At the r²SCAN level, a Zn atom (neighbours O at 1.93, 1.98, 2.09 and 2.17 Å; nearest metal In at 3.07 Å; 3.97 Å from the defect) at an O vacancy (charge +1; the missing O was bonded to 2 In, 1 Ga and 1 Zn; nearest metals Zn at 1.8 Å, In at 2.0 Å, Ga at 2.1 Å, In at 3.1 Å and Ga at 3.6 Å) in a-InGaZnO₄ (cooling rate 3 K/ps) (remark: not checked against measurements; a learned potential made the glass; it may ionize in a larger cell; the isotropic part lacks core polarization; this form is never the stable one in HSE06) shows an isotropic value of the ⁶⁷Zn hyperfine A tensor of 30.0 MHz, a ⁶⁷Zn hyperfine coupling Axx (smallest-magnitude principal value) of 29.4 MHz, a zinc-67 principal hyperfine parameter A of intermediate magnitude of 29.5 MHz and a largest-magnitude ⁶⁷Zn A-tensor principal component of 31.1 MHz.